DFT results

We ran r²SCAN on CeGd$_{3}$S$_{4}$ (space group C2/m, #12) and found that its cerium 5d occupation number per atom is 2.2, its cerium 4f occupation number per atom is 1.3, its occupied Ce 4f band center relative to the Fermi level is -0.49 eV, its gadolinium 5d occupation number per atom is 2.1, its gadolinium 4f occupation number per atom is 7.1 and its occupied Gd 4f band center relative to the Fermi level is -6.00 eV.
We ran r²SCAN on strontium yttrium tantalate (space group Fm$\bar{3}$m, #225) and found that its yttrium 4d occupation number per atom is 1.3, its occupied Y 4d band center relative to the valence band maximum is -2.56 eV, its tantalum 5d occupation number per atom is 2.4, its occupied Ta 5d band center relative to the valence band maximum is -3.48 eV, its oxygen 2p occupation number per atom is 5.1 and its occupied O 2p band center relative to the valence band maximum is -1.86 eV.
We ran r2SCAN+U on CaBi2FeO6 (space group R3) and found that its oxygen 2p occupation number per atom is 5.1 and its occupied O 2p band center relative to the valence band maximum is -2.91 eV.
We ran r²SCAN on Hf6AlP2 (space group P-62m) and found that its hafnium 5d occupation number per atom is 3.1, its occupied Hf 5d band center relative to the Fermi level is -2.01 eV, its aluminum 3p occupation number per atom is 2.4, its occupied Al 3p band center relative to the Fermi level is -2.43 eV, its phosphorus 3p occupation number per atom is 3.7 and its occupied P 3p band center relative to the Fermi level is -4.26 eV.
When La$_{3}$Ir$_{2}$Zn$_{9}$ (space group Immm, #71) is calculated with r²SCAN, the zinc 3d occupation number per atom is 9.9 and the occupied Zn 3d band center relative to the Fermi level is -7.36 eV.
When copper(I) oxide (space group Cmcm, #63) is calculated with r²SCAN, the copper 3d occupation number per atom is 9.6, the occupied Cu 3d band center relative to the valence band maximum is -2.31 eV, the oxygen 2p occupation number per atom is 5.2 and the occupied O 2p band center relative to the valence band maximum is -5.90 eV.
When Ba$_{3}$PoSe$_{2}$ (space group P$\bar{3}$m1, #164) is calculated with r2SCAN+rVV10, the barium 5p occupation number per atom is 6.0, the occupied Ba 5p band center relative to the valence band maximum is -12.70 eV, the polonium 6p occupation number per atom is 5.4, the occupied Po 6p band center relative to the valence band maximum is -0.87 eV, the selenium 4p occupation number per atom is 5.5 and the occupied Se 4p band center relative to the valence band maximum is -1.55 eV.
When C$_{16}$H$_{12}$N$_{8}$S$_{2}$ (space group P$\bar{1}$, #2) is calculated with r2SCAN+rVV10, the carbon 2p occupation number per atom is 2.6, the occupied C 2p band center relative to the valence band maximum is -5.63 eV, the hydrogen 1s occupation number per atom is 0.7, the occupied H 1s band center relative to the valence band maximum is -6.89 eV, the nitrogen 2p occupation number per atom is 3.5 and the occupied N 2p band center relative to the valence band maximum is -4.71 eV.
When Rb$_{3}$La$_{2}$PuSe$_{6}$ (space group C2/m, #12) is calculated with r2SCAN+rVV10, the plutonium 5f occupation number per atom is 5.3, the occupied Pu 5f band center relative to the valence band maximum is -0.58 eV, the selenium 4p occupation number per atom is 4.8 and the occupied Se 4p band center relative to the valence band maximum is -2.11 eV.
We ran r²SCAN on Zr$_{6}$AgAs$_{2}$ (space group P$\bar{6}$2m, #189) and found that its zirconium 4d occupation number per atom is 3.1, its occupied Zr 4d band center relative to the Fermi level is -1.61 eV, its silver 4d occupation number per atom is 9.5, its occupied Ag 4d band center relative to the Fermi level is -5.98 eV, its arsenic 4s occupation number per atom is 1.5 and its occupied As 4s band center relative to the Fermi level is -11.61 eV.
When Ca$_{2}$MnIr$_{4}$Ge$_{3}$ (space group P$\bar{4}$m2, #115) is calculated with r²SCAN, the manganese 3d occupation number per atom is 5.6, the occupied Mn 3d band center relative to the Fermi level is -2.99 eV, the iridium 5d occupation number per atom is 8.3, the occupied Ir 5d band center relative to the Fermi level is -2.97 eV, the germanium 4s occupation number per atom is 1.5 and the occupied Ge 4s band center relative to the Fermi level is -9.63 eV.
We ran r²SCAN on SrMnFeAs$_{2}$ (space group I$\bar{4}$m2, #119) and found that its manganese 3d occupation number per atom is 5.7, its occupied Mn 3d band center relative to the Fermi level is -2.87 eV, its iron 3d occupation number per atom is 6.6, its occupied Fe 3d band center relative to the Fermi level is -3.04 eV, its arsenic 4s occupation number per atom is 1.7 and its occupied As 4s band center relative to the Fermi level is -11.29 eV.
We ran r²SCAN on NiIr$_{2}$Ga$_{3}$ (space group P4/mmm, #123) and found that its nickel 3d occupation number per atom is 8.9, its occupied Ni 3d band center relative to the Fermi level is -2.19 eV, its iridium 5d occupation number per atom is 8.1, its occupied Ir 5d band center relative to the Fermi level is -3.48 eV, its gallium 4s occupation number per atom is 1.0 and its occupied Ga 4s band center relative to the Fermi level is -8.39 eV.
When Ti$_{5}$SbP$_{2}$ (space group I4/mcm, #140) is calculated with r²SCAN, the titanium 3d occupation number per atom is 3.1, the occupied Ti 3d band center relative to the Fermi level is -1.69 eV, the antimony 5s occupation number per atom is 1.5, the occupied Sb 5s band center relative to the Fermi level is -10.48 eV, the antimony 5p occupation number per atom is 3.8 and the occupied Sb 5p band center relative to the Fermi level is -3.76 eV.
We ran r2SCAN+rVV10 on Rb$_{2}$ZrBi$_{2}$ (space group Ibam, #72) and found that its rubidium 4p occupation number per atom is 6.0, its occupied Rb 4p band center relative to the valence band maximum is -12.18 eV, its zirconium 4d occupation number per atom is 2.8, its occupied Zr 4d band center relative to the valence band maximum is -1.66 eV, its bismuth 6s occupation number per atom is 1.7 and its occupied Bi 6s band center relative to the valence band maximum is -10.16 eV.
When Nb$_{4}$OTe$_{9}$I$_{4}$ (space group C2/c, #15) is calculated with r2SCAN+rVV10, the tellurium 5p occupation number per atom is 3.9, the occupied Te 5p band center relative to the valence band maximum is -3.12 eV, the iodine 5p occupation number per atom is 5.3 and the occupied I 5p band center relative to the valence band maximum is -2.60 eV.
We ran r²SCAN on Ca$_{2}$Pt$_{3}$AuSn$_{4}$ (space group P$\bar{4}$m2, #115) and found that its platinum 5d occupation number per atom is 9.2, its occupied Pt 5d band center relative to the Fermi level is -3.55 eV, its gold 5d occupation number per atom is 9.7, its occupied Au 5d band center relative to the Fermi level is -5.19 eV, its tin 5s occupation number per atom is 1.5 and its occupied Sn 5s band center relative to the Fermi level is -7.87 eV.
When Rh3Bi12Cl2 (space group Fddd) is calculated with r2SCAN+rVV10, the chlorine 3p occupation number per atom is 5.6 and the occupied Cl 3p band center relative to the Fermi level is -3.18 eV.
We ran r²SCAN on Na$_{2}$Hg(HF$_{2}$)F$_{4}$ (space group Pnnm, #58) and found that its mercury 5d occupation number per atom is 9.5, its occupied Hg 5d band center relative to the valence band maximum is -5.30 eV, its hydrogen 1s occupation number per atom is 0.3, its occupied H 1s band center relative to the valence band maximum is -5.80 eV, its fluorine 2p occupation number per atom is 5.7 and its occupied F 2p band center relative to the valence band maximum is -2.19 eV.
We ran r²SCAN on KGd2CuS4 (space group Cmcm) and found that its potassium 3p occupation number per atom is 6.0, its occupied K 3p band center relative to the valence band maximum is -13.56 eV, its gadolinium 5d occupation number per atom is 1.8, its gadolinium 4f occupation number per atom is 7.1, its occupied Gd 4f band center relative to the valence band maximum is -4.85 eV and its copper 3d occupation number per atom is 9.7.
When Ge2SbTe4 (space group C2/m) is calculated with r2SCAN+rVV10, the tellurium 5s occupation number per atom is 1.8, the occupied Te 5s band center relative to the Fermi level is -11.14 eV, the tellurium 5p occupation number per atom is 4.2 and the occupied Te 5p band center relative to the Fermi level is -2.67 eV.
We ran r2SCAN+rVV10 on BaYS$_{2}$ (space group R$\bar{3}$m, #166) and found that its barium 5p occupation number per atom is 6.0, its occupied Ba 5p band center relative to the Fermi level is -14.33 eV, its yttrium 4d occupation number per atom is 2.0, its sulfur 3p occupation number per atom is 5.0 and its occupied S 3p band center relative to the Fermi level is -4.64 eV.
When Sc(OH)I2·5H2O (space group P-1) is calculated with r2SCAN+rVV10, the iodine 5p occupation number per atom is 5.6 and the occupied I 5p band center relative to the valence band maximum is -0.89 eV.
We ran r²SCAN on Ba2Pd6ZnB (space group R-3m) and found that its barium 5p occupation number per atom is 6.0, its occupied Ba 5p band center relative to the Fermi level is -13.41 eV, its palladium 4d occupation number per atom is 9.4, its occupied Pd 4d band center relative to the Fermi level is -2.90 eV, its zinc 3d occupation number per atom is 10 and its occupied Zn 3d band center relative to the Fermi level is -7.21 eV.
We ran r²SCAN on Ti$_{6}$PtBi$_{2}$ (space group P$\bar{6}$2m, #189) and found that its bismuth 6p occupation number per atom is 3.8 and its occupied Bi 6p band center relative to the Fermi level is -3.81 eV.
When francisite-type BiCu$_{3}$O$_{2}$(SeO$_{3}$)$_{2}$Br is calculated with r2SCAN+U+rVV10, the bismuth 6s occupation number per atom is 1.8, the occupied Bi 6s band center relative to the valence band maximum is -8.45 eV, the bismuth 6p occupation number per atom is 1.2, the occupied Bi 6p band center relative to the valence band maximum is -4.58 eV, the copper 3d occupation number per atom is 9.2 and the occupied Cu 3d band center relative to the valence band maximum is -3.65 eV.
When C15H13NO4 (space group P-1) is calculated with r2SCAN+rVV10, the carbon 2p occupation number per atom is 2.7, the occupied C 2p band center relative to the valence band maximum is -5.06 eV, the hydrogen 1s occupation number per atom is 0.6, the occupied H 1s band center relative to the valence band maximum is -6.49 eV, the oxygen 2p occupation number per atom is 4.7 and the occupied O 2p band center relative to the valence band maximum is -4.69 eV.
When Mn$_{3}$O$_{2}$F$_{6}$ (space group Pc, #7) is calculated with r2SCAN+U, the manganese 3d occupation number per atom is 4.7, the occupied Mn 3d band center relative to the Fermi level is -4.69 eV, the oxygen 2p occupation number per atom is 5.0, the occupied O 2p band center relative to the Fermi level is -3.70 eV, the fluorine 2p occupation number per atom is 5.6 and the occupied F 2p band center relative to the Fermi level is -4.84 eV.
When Sr$_{2}$PtAs$_{2}$ (space group C2/m, #12) is calculated with r2SCAN+rVV10, the platinum 5d occupation number per atom is 9.1, the occupied Pt 5d band center relative to the Fermi level is -3.28 eV, the arsenic 4s occupation number per atom is 1.7, the occupied As 4s band center relative to the Fermi level is -10.71 eV, the arsenic 4p occupation number per atom is 4.3 and the occupied As 4p band center relative to the Fermi level is -2.54 eV.
We ran r²SCAN on MgAgAu (space group Cmcm, #63) and found that its silver 4d occupation number per atom is 9.9, its occupied Ag 4d band center relative to the Fermi level is -5.07 eV, its gold 5d occupation number per atom is 9.8 and its occupied Au 5d band center relative to the Fermi level is -4.96 eV.
We ran r2SCAN+rVV10 on Na$_{2}$AgCdCl$_{5}$ (space group Cmc2$_{1}$, #36) and found that its silver 4d occupation number per atom is 9.9, its occupied Ag 4d band center relative to the valence band maximum is -1.61 eV, its cadmium 4d occupation number per atom is 10, its occupied Cd 4d band center relative to the valence band maximum is -7.46 eV, its chlorine 3p occupation number per atom is 5.7 and its occupied Cl 3p band center relative to the valence band maximum is -2.44 eV.
We ran r²SCAN on NiCu$_{2}$Sn$_{4}$ (space group C2/m, #12) and found that its nickel 3d occupation number per atom is 8.9, its occupied Ni 3d band center relative to the Fermi level is -2.26 eV, its copper 3d occupation number per atom is 9.7, its occupied Cu 3d band center relative to the Fermi level is -3.68 eV, its tin 5s occupation number per atom is 1.6 and its occupied Sn 5s band center relative to the Fermi level is -7.39 eV.